First-principles data

With PET-OMat-S (machine-learned potential), we obtain for neutral Vac(V) in VB3 [C2/m] (vanadium-rich, 24 atoms/cell) an E_f of 3.9 eV. Calculations on neutral In(Bi) in BiInAg4 [F-43m] (24-atom supercell, referenced to the pure elements) with PET-OMAD-S (machine-learned potential) yield an E_f of 0.0 eV. With r²SCAN+rVV10, we obtain for neutral V(N) in ordered Ta0.5Nb0.5N [P-3m1] (36-atom supercell, referenced to the pure elements) (remark: doubtful: it includes the strain energy of another functional's geometry) an E_f of 4.0 eV. With PET-OMat-S (machine-learned potential), we obtain for neutral V(Sn) in ordered Sn0.25Ge0.75 [I-42d] (germanium-rich, 32 atoms/cell) an E_f of 2.5 eV. With HSE06, we obtain for neutral V(As) (3-fold site) in Cd2Ba2As3 [C2/m] (42-atom supercell, referenced to the pure elements) (remark: doubtful: it includes the strain energy of another functional's geometry) an E_f of 2.4 eV. Calculations on neutral V(Co) in Al2Co [P4/mmm] (aluminum-rich, 24 atoms/cell) with r²SCAN yield an E_f of 0.9 eV. Calculations on neutral V(S) in chalcopyrite TlCuS2 (32-atom supercell, referenced to the pure elements) with r²SCAN+D3(BJ) yield an E_f of 1.1 eV. With r²SCAN, we obtain for neutral V(Ca) in ZnRh3Ca2 [R-3m] (24-atom supercell, referenced to the pure elements) an E_f of 2.7 eV. With MACE-MPA-0 (machine-learned potential), we obtain for a neutral Mg vacancy (site 2 of 2) in Mg2CdZnO4 [P4/mmm] (32-atom cell, from the pure elements) an E_f of 5.5 eV. Calculations on neutral V(C) in NbHf4C4 [I4/m] (36-atom supercell, referenced to the pure elements) with r²SCAN+D3(BJ)-ATM (remark: doubtful: it includes the strain energy of another functional's geometry) yield an E_f of 2.3 eV. Calculations on neutral V(S) in defect chalcopyrite Al2HgS4 (35-atom supercell, referenced to the pure elements) with PBEsol yield an E_f of 2.4 eV. Calculations on a neutral Sn vacancy in SnGe3Te4 [Pm] (32-atom cell, from the pure elements) with SevenNet-l3i5 (machine-learned potential) (remark: doubtful: it includes the strain energy of another functional's geometry) yield an E_f of 0.4 eV. With r²SCAN, we obtain for neutral V(Pd) (13-fold site) in SnPd4 [Fdd2] (palladium-rich, 30 atoms/cell) an E_f of 1.0 eV. Calculations on neutral V(O) (next to 2 Bi and 2 Cu) in Bi5Cu2O12 [C2/m] (38-atom supercell, referenced to the pure elements) with PBEsol yield an E_f of 0.2 eV. With MACE-MPA-0 (machine-learned potential), we obtain for neutral O(i) in TaScBa2O6 [P4/mmm] (40-atom supercell, referenced to the pure elements) an E_f of 1.0 eV. With TM, we obtain for neutral V(Ir) in CuIr2Ti [P4/mmm] (32-atom supercell, referenced to the pure elements) (remark: doubtful: it includes the strain energy of another functional's geometry) an E_f of 2.3 eV. With LDA, we obtain for neutral V(S) (site 6 of 7) in Sn3ZrS7Se [Pm] (36-atom supercell, referenced to the pure elements) (remark: doubtful: it includes the strain energy of another functional's geometry) an E_f of 1.5 eV. With BEEF-vdW, we obtain for neutral Al(Co) in AlCo2Ge [Fm-3m] (32-atom supercell, referenced to the pure elements) (remark: doubtful: it includes the strain energy of another functional's geometry) an E_f of 2.2 eV. Calculations on neutral As(Ga) (site 1 of 4) in Al4Ga4AsSb7 [P1] (32-atom supercell, referenced to the pure elements) with r²SCAN+D3(BJ) yield an E_f of 1.7 eV. With r²SCAN, we obtain for neutral Fe(Pt) in PtRhFe4 [F-43m] (24-atom supercell, referenced to the pure elements) an E_f of 1.0 eV. Calculations on neutral V(Ga) (site 5 of 8) in ordered GaP0.875As0.125 [P1] (32-atom supercell, referenced to the pure elements) with SevenNet-l3i5+D3(BJ) (machine-learned potential) yield an E_f of 3.0 eV. With r²SCAN, we obtain for neutral H(i) in GaAgSc [P31m] (27-atom supercell, referenced to the pure elements) an E_f of -0.1 eV. Calculations on a neutral As vacancy (site 2 of 2) in Sc4As3Se [Cmmm] (32-atom cell, from the pure elements) with PET-MAD-S 1.6 (machine-learned potential) yield an E_f of 3.9 eV. With r²SCAN, we obtain for neutral V(P) (site 3 of 5) in Mo8P5 [Pm] (molybdenum-rich, 26 atoms/cell) an E_f of 1.7 eV.